| compound | symmetry | case | theory | result |
|---|---|---|---|---|
| PtRhAl<sub>4</sub> | P4/mmm | +3% uniaxial strain along [100] | GGA-PBEsol | volume 17.3 Å³ per atom |
| Ta<sub>3</sub>Nb<sub>3</sub>Ga<sub>2</sub> | Pmm2 | - | r²SCAN | calculated VBM–CBM gap 0.00 eV |
| 21R-silicon carbide | - | +2.25% shear strain between [0001] and [1-100] | Vashishta (force field) | strain energy 2.055 meV atom⁻¹; tangential stress 2.786 GPa |
| Au2ClI | P4mm | - | PBE+D3(BJ) | lowest optical-branch frequency at the BZ center (negative for an imaginary mode) -96.02 cm-1 |